Computed values

HSE06 gives a substitutional hafnium impurity at the aluminum site adjacent to a substitutional titanium impurity at the aluminum site in aluminium nitride (charge 0, spin 1, about C1 symmetry, nucleus: Al with 4 N at 1.85 to 1.90 Å, 3.15 Å from the atom with the most spin) an e²qQ/h of ²⁷Al of 2.68 MHz, a quadrupolar asymmetry parameter ηQ of 0.76, a spin density integrated over the atom's Voronoi cell of 0.010 electrons, a PAW-sphere s spin population of the atom of 0.004 electrons, an atomic p spin population ρp (PAW sphere) of 0.005 electrons and a d contribution to the site's PAW-sphere spin magnetisation of 0.001 electrons.
r2SCAN on HSE06 geometries predicts that a substitutional nitrogen impurity at the oxygen site adjacent to a substitutional silicon impurity at the aluminum site in sapphire (aluminium oxide) (charge -1, spin 1/2, about C1 symmetry, nucleus: Al with 6 O at 1.84 to 1.97 Å, 3.34 Å from the atom with the most spin) (remark: this charge is never the stable one) has an e²qQ/h of ²⁷Al of 2.18 MHz and a spin density integrated over the atom's Voronoi cell of 0.006 electrons.